DFT results

TaWO4 [Cm, monoclinic], 2D sheet, 1 ML by HSE06+D3(BJ) (remark: doubtful: it includes the strain energy of another functional's geometry) → E_form -1.93 eV/atom
Au3Cu2 [C2/m] by PBEsol → volume 14.9 A^3/atom
Cu2InGaO4 [Imm2, orthorhombic], S-for-O substitution (site 4 of 4), 1 in every 16 substituted by SevenNet-0+D3(BJ) (machine-learned potential) → substitutional energy 2.19 eV
(001) Ir2Co5 surface [C2/m, monoclinic], 5.6 Å thick film by mTASK → total magnetic moment per atom 1.87 Bohr magnetons per atom
(110) rock-salt PuTe surface, 6.5 Å thick film by MACE-MPA-0 (machine-learned potential) → specific surface energy 0.79 J/m2
Ta2MoAlN2 [P21/m, monoclinic], Zr-for-Ta substitution (site 1 of 2), 1 in every 8 substituted by PBEsol → DOS near EF (about ±0.4 eV) 0.352 states/eV per atom
Ru3CuAl8 [Immm, orthorhombic] by MACE-MPA-0 (machine-learned potential) (remark: without LO-TO splitting) → highest-frequency Γ mode without LO–TO splitting 418 cm^-1
zircon-type ScVO4 [I41/amd, tetragonal], Ir-for-Sc substitution, 1 in every 6 substituted by r2SCAN+rVV10 → substitutional energy 10.21 eV
(101) Nb5Te4 surface [I4/m, tetragonal], 3.4 Å thick film by HSE06 → E_vac − EF 4.43 eV
V4C2Si [Cmcm, orthorhombic], neutral missing vanadium atom (3-fold site), supercell of 42 atoms by r2SCAN → average displacement of first-nearest-neighbor atoms away from the defect site 0.029 Å, maximum host-atom displacement 0.231 Å
LaPd8In2 [P-1, triclinic] by PET-OMat-S (machine-learned potential) → E_form -0.53 eV/atom
(110) NbIr5Ga4 surface [P4/mmm, tetragonal], 4.2 Å thick film by PBEsol → DOS near EF (about ±0.2 eV) 0.958 states/eV per atom
rock-salt YN [Fm-3m], Ru substituting for Y, 25% Ru by WC → net spin magnetisation per cell 1 μB, maximum site-projected spin moment 0.609 μB
ordered SnS1.5Te0.5 [P3m1, trigonal], Sb-for-Te substitution, 1 in every 4 substituted by TM (remark: doubtful: it includes the strain energy of another functional's geometry) → substitutional energy 0.48 eV
BaCu4P2 [C2/m, monoclinic] by optB86b-vdW (remark: doubtful: it includes the strain energy of another functional's geometry) → E_form -0.44 eV/atom
Rb2PdF3Br [Amm2, orthorhombic] by r2SCAN → E_form -2.15 eV/atom
Ca2Ir4InGe3 [P-4m2, tetragonal], As-for-Ge substitution (4-fold site), x_As = 16.7% by revTPSS → DOS near EF (about ±0.4 eV) 0.436 states/eV per atom
ScZrNi2 [Fm-3m] by r2SCAN → lattice constant a 6.346 Å, density ρ 6.591 g/cm³, mean nearest-neighbour distance 2.748 Å, shortest nearest-neighbor distance 2.748 Å
(010) HfZr2N surface [Immm, orthorhombic], 10.9 Å thick film by r2SCAN → mean nearest-neighbour distance 2.214 Å, distance between the top and bottom atomic planes of the slab 9.064 Å, shortest nearest-neighbor distance 2.081 Å
W5Si3 [C2/c, monoclinic], Bi-for-W substitution (15-fold site), 1 in every 20 substituted by PBEsol → substitutional energy 4.36 eV
MnSn2O2Cl2 [C2/m], sheet, 1 layer by vdW-DF-cx (remark: not the ground state; doubtful: it includes the strain energy of another functional's geometry) → E_form -1.29 eV/atom
CaIn2Ir4Sn4, film, in (001) orientation,, with a thickness of about 14 Å, orientation given in the ordered crystal's own axes by HSE12 → DOS near EF (about ±0.2 eV) 0.346 states/eV per atom
MgCd2Cl6 [C2/m, monoclinic], 2D sheet, number of layers: 2 by TASK → electron affinity 2.59 eV
(100) BaPd2Ag4 surface [I4/mmm, tetragonal], 7.0 Å thick film by PBEsol → E_vac − EF 3.93 eV
Mg2ScBiO6 [R3, rhombohedral], Y-for-Sc substitution, 1 in every 7 substituted by r2SCAN+D3(BJ)-ATM (remark: doubtful: the cell isn't fully relaxed) → substitutional energy 0.16 eV
FePd3Ni4 [I4/mmm] by EAM (force field) → volume 12.7 A^3/atom
MnSeTe [P3m1], sheet, 1 layer by LDA → total magnetic moment per atom 0.76 Bohr magnetons per atom
Y2Ru2BSi2 [C2/m, monoclinic], Ga-for-B substitution, 1 in every 4 substituted by r2SCAN → substitutional energy 1.70 eV
Hf6Zr2Mn [P-62m], Y substituting for Zr, 1 in 6 by r2SCAN → DOS near EF (about ±0.4 eV) 1.078 states/eV per atom
hcp Sn [P63/mmc], (11-20) surface, 10.1 Å film by r2SCAN (remark: doubtful) → DOS near EF (about ±0.2 eV) 0.554 states/eV per atom
GaAlPSb [Pm], Sn substituting for Al (site 1 of 3), 1 in 12 by PBEsol → substitutional energy 1.35 eV
SrMoO4 [P21/c, monoclinic], Ta-for-Mo substitution, 1 in every 4 substituted by PBEsol → substitutional energy 0.56 eV